[r2SCAN] zinc-blende CdSe [F-43m]: Poisson's ratio (Hill average) = 0.367, longitudinal speed of sound in a polycrystal = 3.616 km/s, transverse speed of sound in a polycrystal = 1.659 km/s, elastic Debye temperature = 181.2 K [experiment: CdSe (P63mc): Poisson's ratio 0.37, longitudinal speed of sound 3.63 km/s, transverse speed of sound 1.59 km/s, Debye temperature 181 K]
[PBE] rock-salt BaSe [Fm-3m]: Poisson's ratio (Hill average) = 0.254, longitudinal speed of sound in a polycrystal = 3.638 km/s, transverse speed of sound in a polycrystal = 2.090 km/s, elastic Debye temperature = 207.7 K
[PBEsol] LaB6 [Pm-3m, no. 221]: Poisson's ratio (Hill average) = 0.206, longitudinal speed of sound in a polycrystal = 8.622 km/s, transverse speed of sound in a polycrystal = 5.244 km/s, elastic Debye temperature = 798.8 K [experiment: Poisson's ratio 0.2, Debye temperature 404 K (298 K, from elastic constants, derived from measured elastic constants)]
[SevenNet-0 (machine-learned potential)] cubic perovskite RbZnF3: Poisson's ratio (Hill average) = 0.298, longitudinal speed of sound in a polycrystal = 4.792 km/s, transverse speed of sound in a polycrystal = 2.571 km/s, elastic Debye temperature = 348.9 K